Computed values

Ir₂VTiY [I4̄m2] by r2SCAN => ρ 10.26 g/cm3, average nearest-neighbor distance 2.637 angstrom, lattice parameter along the a axis 4.226 angstrom, lattice parameter c 10.37 angstrom, average of the 4 shortest interatomic distances from the V site 2.483 angstrom
Pb₈Cd₂Se₃STe₆ [Pm] by HSE06 (remark: doubtful: the cells may differ in a second way, such as a distortion that only some of them made, so their differences needn't come from the stated change) => calculated E_g^dir 1.430 eV
Ir₂ZrSiGe [I4mm] by TM (remark: doubtful: it includes the strain energy of another functional's geometry) => ΔH_f -0.80 eV per atom
Ni₄Co₂FeMn [Pmm2], biaxially strained by -3% in the (001) plane by MACE-MPA-0 (machine-learned potential) => strain energy per atom 18.47 meV per atom, average of the two in-plane principal stresses (tension taken as positive) -9.410 GPa
Zr₅S₂Se₄Te₄ [P3m1] by rev-vdW-DF2 => ΔH_f -1.24 eV per atom
Au₂Pd₁₀SeS [I4/mmm], +2% [001] uniaxial strain, lateral dimensions fixed by r2SCAN => average nearest-neighbor distance 2.579 angstrom, minimum distance from Se to its nearest neighbors 2.525 angstrom, maximum distance from Se to its first-shell neighbors 2.525 angstrom
FeNi₃ [Pmmn], biaxially strained by -2% in the (001) plane by PBEsol => maximum distance from Ni to its first-shell neighbors 2.505 angstrom, out-of-plane strain ε_⊥ for the (001) orientation 1.770 %
GaAl₂Ir₃Sr₃Ba₃ [Cm], -1.6% uniaxial deformation along [010] by LDA => calculated band gap E_g 0.00 eV
Zr₂Hf₃N₄ [C2/m], at 2.5 GPa by PET-OMAD-S (machine-learned potential) => atomic volume 12.7 A^3/atom
HfCdF₆ [R3̄] by MACE-MPA-0 (machine-learned potential) (remark: without LO-TO splitting) => top zone-centre optical mode 614 cm^-1
Au₄Pd₃Sc₂ [C2/m] by PET-MAD-S 1.6 (machine-learned potential) => lowest q = 0 optical phonon frequency ν_opt (minus sign if imaginary) 61.52 cm^-1
ScPdNS [P4/mmm] by mBEEF => electronic DOS in a window of about ±0.2 eV centered on the Fermi energy 0.249 states/eV per atom, average v_F 8.775 10⁵ m/s
SiSeS [P2/m] by r2SCAN => average of the 6 shortest interatomic distances from the Si site 2.411 angstrom
Sn₄S₆SeTe [R3m] by WC => electron effective mass 0.41 m_e
Ga₂In₄N₃As₃ [P4̄m2] by PET-MAD-S 1.6 (machine-learned potential) => atomic volume 19.7 A^3/atom
CO2 [Pa-3] by MS2 (remark: doubtful) => hole effective mass m_h* harmonically averaged over directions 5.408 m_e
In₅Ag [I4/mcm] by PBEsol => lowest q = 0 optical phonon frequency ν_opt (minus sign if imaginary) 33.51 cm^-1
NiCo₄RhRu₂ [P4/mmm] by vdW-DF-C09 (remark: doubtful: it includes the strain energy of another functional's geometry) => ΔH_f 0.12 eV per atom
r-BN [R3m], +3% shear, axes [11̄00] and [112̄0] by HSE06 => electron effective mass 0.48 m_e
SnGeCSi5 [P222] by r2SCAN => atomic volume 19.0 A^3/atom
In₆Rh₄Sc₃Hf₃ [Amm2] by GAM => electronic DOS in a window of about ±0.4 eV centered on the Fermi energy 0.611 states/eV per atom
InCuPd₂ [P4/mmm], biaxially strained by -2% in the (110) plane by HSE06 => calculated band gap E_g 0.00 eV
Hg₃MnS₂Te₂ [R3̄m] by PBEsol => ΔH_f -0.08 eV per atom
URbO₃Cl [P2₁/m], +2% uniaxial deformation along [100] by SG4 => average high-frequency dielectric constant 3.509, long-wavelength refractive index n_∞ averaged over polarisation directions 1.873
Ti₂YLiO₆ [R3], +1% [112̄0] uniaxial strain, lateral dimensions fixed by r2SCAN => strain energy per atom 0.760 meV per atom, stress along the uniaxial loading direction (positive for tension) 2.644 GPa
Cu₂Na₄PSb [Amm2] by HSE06 => atomic volume 22.4 A^3/atom
Sr2Ca2Sb2Se [I4/mmm] by SevenNet-0 (machine-learned potential) => bulk modulus B_0 31 GPa
Ni₂TiSi₆ [P3̄m1], biaxially strained by -2% in the (0001) plane by MACE-MPA-0 (machine-learned potential) => strain energy per atom 8.660 meV per atom, average of the two in-plane principal stresses (tension taken as positive) -4.751 GPa
SnMg₆SiNF [F4̄3m], -2.4% uniaxial deformation along [111] by r2SCAN => lattice parameter along the a axis 8.652 angstrom, ρ 3.341 g/cm3, average nearest-neighbor distance 2.285 angstrom, minimum distance from Mg to its nearest neighbors 2.080 angstrom, maximum distance from Mg to its first-shell neighbors 2.254 angstrom, strain averaged over the two transverse directions 0.569 %
Pt₂Si₃ [P3̄m1] by HSE06 (remark: doubtful: it includes the strain energy of another functional's geometry) => ΔH_f -0.38 eV per atom
Al3Cu4 [I4/mmm], +1% uniaxial strain along [001] by LDA (VWN) => electronic DOS in a window of about ±0.2 eV centered on the Fermi energy 0.197 states/eV per atom
GaIn₄P₂As₃ [Cm] by PET-OMAD-S (machine-learned potential) => ΔH_f -0.22 eV per atom